DFT results

[r2SCAN] C40 TaGe2: bandwidth of hyperbolic dispersion = 0.00 eV, C* (CIE L*C*h) = 2, CIELAB lightness = 81, a* (+ red, − green) = -2, b* = 1, smallest principal value of ħω_p = 3.79 eV
[r2SCAN] Y3MgIn2 (P-3m1): bandwidth of hyperbolic dispersion = 0.00 eV, C* (CIE L*C*h) = 3, CIELAB lightness = 81, a* (+ red, − green) = 1, b* = 2, smallest principal value of ħω_p = 1.87 eV
[r²SCAN+rVV10] Y4CBi2 (I4/mmm): bandwidth of hyperbolic dispersion = 0.00 eV, C* (CIE L*C*h) = 10, CIELAB lightness = 63, a* (+ red, − green) = -2, b* = -9, smallest principal value of ħω_p = 2.70 eV
[r2SCAN] MnPt2 (I41/amd): bandwidth of hyperbolic dispersion = 0.00 eV, C* (CIE L*C*h) = 1, CIELAB lightness = 82, a* (+ red, − green) = 1, b* = 0.0, smallest principal value of ħω_p = 2.08 eV
[r²SCAN+rVV10] La4GeTe3 (Pm-3m): bandwidth of hyperbolic dispersion = 0.00 eV, C* (CIE L*C*h) = 10, CIELAB lightness = 62.5, a* (+ red, − green) = -5, b* = 8, smallest principal value of ħω_p = 3.47 eV
[r2SCAN] TbScGe (I4/mmm): bandwidth of hyperbolic dispersion = 0.00 eV, C* (CIE L*C*h) = 6, CIELAB lightness = 76, a* (+ red, − green) = 0.00, b* = 6, smallest principal value of ħω_p = 1.53 eV
[r2SCAN] Bi2In2Te5 (P-3m1): bandwidth of hyperbolic dispersion = 0.00 eV, C* (CIE L*C*h) = 4, CIELAB lightness = 83, a* (+ red, − green) = 0.00, b* = -4, smallest principal value of ħω_p = 2.73 eV
[r2SCAN] Rh3Te8 (R-3): bandwidth of hyperbolic dispersion = 0.13 eV, C* (CIE L*C*h) = 3, CIELAB lightness = 75.7, a* (+ red, − green) = 1, b* = -3, smallest principal value of ħω_p = 1.39 eV
[r2SCAN] Hf2ZrGe2 (P4/mbm): bandwidth of hyperbolic dispersion = 0.00 eV, C* (CIE L*C*h) = 3, CIELAB lightness = 74, a* (+ red, − green) = -1, b* = 3, smallest principal value of ħω_p = 3.34 eV
[r2SCAN] NdAgZn2 (Pnma): bandwidth of hyperbolic dispersion = 0.00 eV, C* (CIE L*C*h) = 4, CIELAB lightness = 80, a* (+ red, − green) = 1, b* = 4, smallest principal value of ħω_p = 2.61 eV
[r2SCAN] Ti4NbIn3 (I4/mmm): bandwidth of hyperbolic dispersion = 0.00 eV, C* (CIE L*C*h) = 6, CIELAB lightness = 80, a* (+ red, − green) = -2, b* = 6, smallest principal value of ħω_p = 1.57 eV
[r2SCAN] Sb4AsTe7 (P-3m1): bandwidth of hyperbolic dispersion = 0.00 eV, C* (CIE L*C*h) = 2, CIELAB lightness = 92, a* (+ red, − green) = -1, b* = -2, smallest principal value of ħω_p = 1.86 eV
[r2SCAN] V6SiC3 (P21/m): bandwidth of hyperbolic dispersion = 0.00 eV, C* (CIE L*C*h) = 5, CIELAB lightness = 79, a* (+ red, − green) = 0.00, b* = 5, smallest principal value of ħω_p = 2.24 eV
[r2SCAN] Ti6SnSb (Pm-3): bandwidth of hyperbolic dispersion = 0.00 eV, C* (CIE L*C*h) = 6, CIELAB lightness = 78, a* (+ red, − green) = 1, b* = 6, smallest principal value of ħω_p = 2.75 eV
[r2SCAN] ScTiN (Pmc21): bandwidth of hyperbolic dispersion = 0.00 eV, C* (CIE L*C*h) = 2, CIELAB lightness = 74, a* (+ red, − green) = -1, b* = 2, smallest principal value of ħω_p = 0.76 eV
[r2SCAN] La3Ni2Ga3 (C2/m): bandwidth of hyperbolic dispersion = 0.00 eV, C* (CIE L*C*h) = 1, CIELAB lightness = 79, a* (+ red, − green) = 1, b* = 0.0, smallest principal value of ħω_p = 2.16 eV
[r2SCAN] HoMgSn (I4/mmm): bandwidth of hyperbolic dispersion = 0.00 eV, C* (CIE L*C*h) = 4, CIELAB lightness = 74, a* (+ red, − green) = -3, b* = 3, smallest principal value of ħω_p = 2.16 eV
[r2SCAN] Hf2Te (C2/m): bandwidth of hyperbolic dispersion = 0.00 eV, C* (CIE L*C*h) = 2, CIELAB lightness = 73, a* (+ red, − green) = -1, b* = 2, smallest principal value of ħω_p = 1.60 eV
[r²SCAN+rVV10] PbGe3 (P-4m2): bandwidth of hyperbolic dispersion = 0.00 eV, C* (CIE L*C*h) = 2, CIELAB lightness = 72, a* (+ red, − green) = 1, b* = -2, smallest principal value of ħω_p = 1.70 eV
[r²SCAN+rVV10] CuSn2Sb3 (R3m): bandwidth of hyperbolic dispersion = 0.00 eV, C* (CIE L*C*h) = 2, CIELAB lightness = 95, a* (+ red, − green) = 0.00, b* = 2, smallest principal value of ħω_p = 7.19 eV
[r2SCAN] Sc3Tc (P63/mmc): bandwidth of hyperbolic dispersion = 0.00 eV, C* (CIE L*C*h) = 2, CIELAB lightness = 81.7, a* (+ red, − green) = 2, b* = 0.0, smallest principal value of ħω_p = 3.11 eV
[r2SCAN] MnPd2As (Fm-3m): bandwidth of hyperbolic dispersion = 0.00 eV, C* (CIE L*C*h) = 2.7, CIELAB lightness = 75, a* (+ red, − green) = -3, b* = 1, smallest principal value of ħω_p = 5.11 eV
[r2SCAN] AcHf2N3 (Immm): bandwidth of hyperbolic dispersion = 0.00 eV, C* (CIE L*C*h) = 10, CIELAB lightness = 66, a* (+ red, − green) = -3, b* = 10, smallest principal value of ħω_p = 2.54 eV
[r2SCAN] LaIr5 (P6/mmm): bandwidth of hyperbolic dispersion = 0.00 eV, C* (CIE L*C*h) = 5, CIELAB lightness = 85, a* (+ red, − green) = -1, b* = 5, smallest principal value of ħω_p = 4.64 eV